DFT results

- gaseous SbMe, name: methylantimony: ωB97X-D3(BJ) interatomic distance d(Sb-C) 2.153 Å
- gaseous SbMe2(SiH3): PBE0-D3(BJ) r(Sb-C) between the central atom and the ligand 2.165 Å, r(Sb-Si) between the central atom and the ligand 2.570 Å, IAO atomic charge at the Sb center 0.49 e, Bader charge of the central Sb atom 0.69 e
- gaseous Sb(CF3)⁻, doublet, anion of: (trifluoromethyl)antimony: ωB97X-D3(BJ) interatomic distance d(Sb-C) 2.216 Å
- gaseous SbEt: PBE0-D3(BJ) r(Sb-C) between the central atom and the ligand 2.175 Å, IAO atomic charge at the Sb center 0.19 e, Bader charge of the central Sb atom 0.31 e